Simulation summary

SiH3Cl adsorbed on Si-terminated tetragonal WSi2(112) precovered with 8.0 Cl per nm², 1.24 nm² cell
functional: rev-vdW-DF2
remark: this method missed its lab check on clean surfaces; the surface itself rearranges; the layer has a lower arrangement that the search missed; may include a further rebuilding of the surface
adsorbate binding energy (negative = attractive): -0.30 eV
change in adsorption energy relative to the clean surface (positive = weaker binding): 0.03 eV

O3 on alpha-cristobalite SiO2(101) bearing 4.9 surface Cl per nm², molecular adsorbate, areal density 0.61 nm⁻²
functional: RPBE-D3//r2SCAN+rVV10
remark: not checked against measurements; at best metastable, as a reacted form is lower in r2SCAN+rVV10
electronic adsorption energy ΔE_ads, exothermic negative: -0.11 eV

Al(CH3)2Cl adsorbed on the I-precovered Al-terminated θ-CuAl2(001) surface (6.8 I atoms/nm²), surface cell area 1.46 nm²
functional: optB88-vdW//rev-vdW-DF2
remark: the same calculation in rev-vdW-DF2 missed its lab check on clean surfaces
adsorbate binding energy (negative = attractive): -0.70 eV

CH3NH2 adsorbed on Al-terminated Ni2Al3(10-11)
functional: r2SCAN+rVV10//rev-vdW-DF2
remark: the same calculation in rev-vdW-DF2 missed its lab check
adsorbate binding energy (negative = attractive): -1.41 eV
formation energy taking CH4(g), NH3(g) and H2(g) as reference states: -0.27 eV

Ru(EtCp)2 adsorbed on Ru(10-15) precovered with 11.8 H per nm², surface cell area 1.69 nm²
functional: RPBE//rev-vdW-DF2
remark: the same calculation in rev-vdW-DF2 missed its lab check on clean surfaces; an adsorbate's ring lies on the surface, and has nearly left its metal; an adsorbed state may be short-lived
adsorbate binding energy (negative = attractive): 1.53 eV
change in adsorption energy relative to the clean surface (positive = weaker binding): 1.24 eV

BCl3 on hydroxylated m-ZrO2 (-111) with 2.3 on-top OH, 2.3 bridging OH and 2.3 co-adsorbed H2O molecules per nm², molecular adsorbate, areal density 0.75 nm⁻²
functional: rev-vdW-DF2//r2SCAN+rVV10
remark: not checked against measurements; a bond of the surface opens
electronic adsorption energy ΔE_ads, exothermic negative: -1.89 eV

TMIn adsorbed on the clean Nb(110) surface, molecular adsorbate, areal density 0.81 nm⁻²
functional: r2SCAN+rVV10
remark: this method missed its lab check; at best metastable, as a reacted form is lower in r2SCAN+rVV10
electronic adsorption energy ΔE_ads, exothermic negative: -2.33 eV

HNEt2 adsorbed on bare monoclinic HfO2(-111), molecular adsorbate, areal density 0.76 nm⁻²
functional: rev-vdW-DF2//r2SCAN+rVV10
electronic adsorption energy ΔE_ads, exothermic negative: -1.46 eV

trimethylsilyl chloride adsorbed on the bare (110) surface of GaSb, molecular adsorbate, areal density 0.63 nm⁻²
functional: rev-vdW-DF2//r2SCAN+rVV10
remark: the same calculation in r2SCAN+rVV10 missed its lab check
electronic adsorption energy ΔE_ads, exothermic negative: -0.47 eV

HI adsorbed on Ir(111) precovered with 13.6 F per nm², 1.03 nm² cell
functional: optB88-vdW//rev-vdW-DF2
remark: the same calculation in rev-vdW-DF2 missed its lab check on clean surfaces; an adsorbed state may be short-lived
adsorbate binding energy (negative = attractive): -1.64 eV

HCHO(ads) on RuAl(110) with Al/Ru termination
functional: rev-vdW-DF2
remark: this method missed its lab check
adsorbate binding energy (negative = attractive): -1.72 eV
formation energy taking CH4(g), H2O(g) and H2(g) as reference states: 0.61 eV

AlCl3 adsorbed on the PF3-precovered (3.0 nm⁻²), Al/Rh-terminated RhAl(110) surface, surface cell area 1.01 nm²
functional: RPBE//rev-vdW-DF2
remark: the same calculation in rev-vdW-DF2 missed its lab check on clean surfaces
adsorbate binding energy (negative = attractive): -0.45 eV

SiCl4 adsorbed on Co/Si-terminated CoSi(100) precovered with 13.7 Si per nm², 1.17 nm² cell
functional: optB88-vdW//rev-vdW-DF2
remark: the same calculation in rev-vdW-DF2 missed its lab check on clean surfaces
adsorbate binding energy (negative = attractive): -0.55 eV

BCl3/GaN(10-10)-(OH,H) with one OH on every top Ga and one H on every top N, molecular adsorbate, areal density 1.01 nm⁻²
functional: HSE06-D3//r2SCAN+rVV10
remark: not checked against measurements; at best metastable, as a reacted form is lower in r2SCAN+rVV10; a bond of the surface opens
electronic adsorption energy ΔE_ads, exothermic negative: -1.78 eV

EtOH adsorbed on amorphous Si3N4 with 4.3 F and 4.3 NH per nm², molecular adsorbate, areal density 0.86 nm⁻²
functional: HSE06-D3//r2SCAN+rVV10
remark: not checked against measurements; one small patch, and a learned potential made the glass; the surface is metastable, as it has a lower form
electronic adsorption energy ΔE_ads, exothermic negative: -0.70 eV

SiI3OCH3 adsorbed on Si-terminated ZrSi2(021) (axes c < a < b)
functional: rev-vdW-DF2
remark: this method missed its lab check
adsorbate binding energy (negative = attractive): -0.87 eV
formation energy referenced to gas-phase CH4, H2O, SiH4, HI and H2: -2.63 eV

BH3 on the (111) face of rhodium precovered by N,N′-dimethylacetamidinate at 2.5 per nm², 1.57 nm² cell, Me-amd: N,N'-dimethylacetamidinate
functional: RPBE//rev-vdW-DF2
remark: the same calculation in rev-vdW-DF2 missed its lab check on clean surfaces
adsorbate binding energy (negative = attractive): -1.86 eV

Ni(dmap)2 adsorbed on Ni/Si-terminated NiSi(111) precovered with 3.9 I per nm², 1.54 nm² cell, dmap: 1-dimethylamino-2-propoxide
functional: rev-vdW-DF2
remark: this method missed its lab check on clean surfaces
adsorbate binding energy (negative = attractive): -3.87 eV

SiHCl3 on hydroxylated wz-ZnO(0001) with 5.6 nm⁻² bridging OH, molecular adsorbate, areal density 0.92 nm⁻²
functional: HSE06-D3//r2SCAN+rVV10
remark: not checked against measurements; the slab has an unscreened polarization field; at best metastable, as a reacted form is lower in r2SCAN+rVV10; a bond of the surface opens
electronic adsorption energy ΔE_ads, exothermic negative: -1.96 eV

Cl adatom on H-precovered, Si-terminated CoSi2(111) (10.8 H/nm²), surface cell area 1.12 nm²
functional: r2SCAN+rVV10//rev-vdW-DF2
remark: the same calculation in rev-vdW-DF2 missed its lab check on clean surfaces
adsorbate binding energy (negative = attractive): -3.60 eV
change in adsorption energy relative to the clean surface (positive = weaker binding): -0.23 eV

ZrCl4 on fluorinated cubic bixbyite Y2O3(111) at 9.3 F nm⁻², molecular adsorbate, areal density 0.52 nm⁻²
functional: ωB97M-V//r2SCAN+rVV10
remark: not checked against measurements; one of several forms of this termination
electronic adsorption energy ΔE_ads, exothermic negative: -2.86 eV

O2 on the bare Ge(111) (2×2) adatom–rest-atom surface, molecular adsorbate, areal density 0.60 nm⁻²
functional: rev-vdW-DF2//r2SCAN+rVV10
remark: the same calculation in r2SCAN+rVV10 missed its lab check; at best metastable, as a reacted form is lower in r2SCAN+rVV10; a bond of the surface opens
electronic adsorption energy ΔE_ads, exothermic negative: -0.87 eV

ZrCl4 adsorbed on bare anatase TiO2(001), coverage 0.78 per nm², intact
functional: RPBE-D3//r2SCAN+rVV10
remark: not checked against measurements; the real surface's reconstruction is left out; the surface is metastable, as it has a lower form; a bond of the surface opens
electronic adsorption energy ΔE_ads, exothermic negative: -2.94 eV

Ni(CH2CHCH2)2 adsorbed on Al/Ni-terminated NiAl(110) precovered with 6.4 CH3 per nm², 0.94 nm² cell
functional: rev-vdW-DF2
remark: this method missed its lab check on clean surfaces
adsorbate binding energy (negative = attractive): -0.59 eV

Si2Cl6 adsorbed on Sc/Si-terminated ScSi(010) (axes c < a < b)
functional: rev-vdW-DF2
remark: this method missed its lab check; some starts fell apart, so it may be short-lived
adsorbate binding energy (negative = attractive): -3.79 eV
formation energy taking HCl(g), SiH4(g) and H2(g) as reference states: -8.53 eV

pyridine adsorbed on GaAs(100)-(2×2), ending in As-S pairs, molecular adsorbate, areal density 0.78 nm⁻²
functional: RPBE-D3//r2SCAN+rVV10
remark: not checked against measurements
electronic adsorption energy ΔE_ads, exothermic negative: -0.69 eV

Pt(CH3)2(CO)2 adsorbed on Si-terminated PtSi(011) (axes b < a < c) precovered with 5.7 Cl per nm², 1.58 nm² cell
functional: rev-vdW-DF2
remark: this method missed its lab check on clean surfaces; the surface itself rearranges
adsorbate binding energy (negative = attractive): -0.38 eV

adsorbed Si2H6 on Mo(321) with preadsorbed Br at 6.3 atoms/nm², surface cell area 1.11 nm²
functional: RPBE//rev-vdW-DF2
remark: the same calculation in rev-vdW-DF2 missed its lab check on clean surfaces; an adsorbed state may be short-lived; it may split as it lands
adsorbate binding energy (negative = attractive): 0.28 eV
change in adsorption energy relative to the clean surface (positive = weaker binding): 2.14 eV

SiH3N(CH3)2/C54-TiSi2(111) (Si termination, Br precoverage 8.8 nm⁻²), surface cell area 1.36 nm²
functional: rev-vdW-DF2
remark: this method missed its lab check on clean surfaces; the surface itself rearranges; an adsorbed state may be short-lived; it may split as it lands; the layer has a lower arrangement that the search missed; may include a further rebuilding of the surface; the layer is metastable
adsorbate binding energy (negative = attractive): -0.47 eV

TaCl5 adsorbed on Al-terminated Al3Ta(110) precovered with 17.2 H per nm², surface cell area 1.4 nm²
functional: optB88-vdW//rev-vdW-DF2
remark: the same calculation in rev-vdW-DF2 missed its lab check on clean surfaces; the surface itself rearranges; it may split as it lands; the search may have missed a lower arrangement of the layer; may include a further rebuilding of the surface
adsorbate binding energy (negative = attractive): -1.71 eV

enol-Hacac(ads) on pristine GaP(110), molecular adsorbate, areal density 0.80 nm⁻²
functional: ωB97M-V//r2SCAN+rVV10
remark: the same calculation in r2SCAN+rVV10 missed its lab check
electronic adsorption energy ΔE_ads, exothermic negative: -1.22 eV

Si2Cl6 adsorbed on Si-terminated tetragonal MoSi2(112) precovered with 3.2 N(CH3)2 per nm², 1.24 nm² cell
functional: r2SCAN+rVV10//rev-vdW-DF2
remark: the same calculation in rev-vdW-DF2 missed its lab check on clean surfaces
adsorbate binding energy (negative = attractive): -0.61 eV
change in adsorption energy relative to the clean surface (positive = weaker binding): -0.01 eV